| Crystal | Symmetry | Case | experiment | Theory | Result |
|---|---|---|---|---|---|
| Ni3AgAl4 | P4/mmm | Co substituting for Ni (site 1 of 2), 1 in 12 | - | LDA | near-Fermi-level density of states (DOS, window half-width ≈ 0.4 eV) 0.387 states/eV per atom |
| hexagonal HfScNbB<sub>6</sub> | P-6m2 | - | - | HSE03 | near-Fermi-level density of states (DOS, window half-width ≈ 0.4 eV) 0.098 states/eV per atom |
| hexagonal Ba<sub>3</sub>Ga<sub>5</sub> | P6<sub>3</sub>/mmc | La<sub>Ba</sub> (18-fold site), 1-in-12 replacement | - | r²SCAN | near-Fermi-level density of states (DOS, window half-width ≈ 0.4 eV) 0.411 states/eV per atom |
| WC-type NbN | - | - | - | HSE12s | near-Fermi-level density of states (DOS, window half-width ≈ 0.4 eV) 0.058 states/eV per atom |
| tetragonal Ca<sub>2</sub>Ag<sub>8</sub>BiSb | P-4m2 | - | - | r2SCAN+SOC | near-Fermi-level density of states (DOS, window half-width ≈ 0.4 eV) 0.332 states/eV per atom |
| tetragonal CaPt<sub>2</sub>AlGe | P4/nmm | Pb<sub>Al</sub>, 10% Pb-doped | - | mBEEF | near-Fermi-level density of states (DOS, window half-width ≈ 0.4 eV) 0.510 states/eV per atom |
| Nb2MoCN2 | P3m1 | Pb at the Nb position (next to 3 C and 3 N), site fraction 1/8 | - | HSEsol+SOC | near-Fermi-level density of states (DOS, window half-width ≈ 0.4 eV) 0.118 states/eV per atom |
| orthorhombic Y<sub>2</sub>Ni<sub>4</sub>ZnGe<sub>3</sub> | C222 | Al<sub>Ni</sub> (site 2 of 3), 1-in-12 replacement | - | r²SCAN | near-Fermi-level density of states (DOS, window half-width ≈ 0.4 eV) 0.540 states/eV per atom |
| tetragonal HfIrGa<sub>5</sub> | P4/mmm | - | - | LDA+SOC | near-Fermi-level density of states (DOS, window half-width ≈ 0.4 eV) 0.377 states/eV per atom |
| beta-NbPt<sub>3</sub> | - | Bi<sub>Nb</sub> (site 2 of 2), 1-in-8 replacement | - | r2SCAN+SOC | near-Fermi-level density of states (DOS, window half-width ≈ 0.4 eV) 0.507 states/eV per atom |
| Heusler Co<sub>2</sub>MnGa | Fm-3m | - | ordered moment = 3 μB (L21, for Mn) | PBEsol+SOC | near-Fermi-level density of states (DOS, window half-width ≈ 0.4 eV) 0.714 states/eV per atom; maximum local spin moment 2.659 μ_B; max. abs. orbital moment on a single atom 0.017 μ_B |
| orthorhombic Ti<sub>4</sub>CN<sub>3</sub> | Cmmm | - | - | r²SCAN | near-Fermi-level density of states (DOS, window half-width ≈ 0.4 eV) 0.360 states/eV per atom |